DFT results

(11-20) CdZnSe₂ surface (#156), 4.1 Å film
functional: GGA-PBEsol
IP: 5.99 eV

(001) hexagonal lanthanum sesquioxide surface, 6.0 Å film
functional: GGA-PBEsol
IP: 5.63 eV

titanium (Ti) (#225), (001) face, 12.2 Å film
functional: GGA-PBE
density of electronic states g(E) within roughly 0.2 eV on either side of the Fermi level: 2.053 states/eV per atom

(10-11) Sn₄As₃ surface (#166), 7.2 Å film
functional: DFT-LDA
density of electronic states g(E) within roughly 0.2 eV on either side of the Fermi level: 0.299 states/eV per atom

W₅S₆Se₄ (#8)
functional: r²SCAN
calculated min. direct gap: 1.784 eV

(110) TiTaRu₂ surface (#123), 4.3 Å film
functional: r²SCAN
workfunction: 4.39 eV

SiCO₄ (#4), Ga incorporated on the C sublattice (Ga_C), 1 in 4
functional: WC
total magnetic moment per cell: 1 μ_B
largest on-site spin moment: 0.169 μ_B

TaWS₂Se₂ (#187), Sb incorporated on the Se sublattice (Sb_Se), 1 in 8
functional: r²SCAN+rVV10
remark: doubtful
density of electronic states g(E) within roughly 0.4 eV on either side of the Fermi level: 0.447 states/eV per atom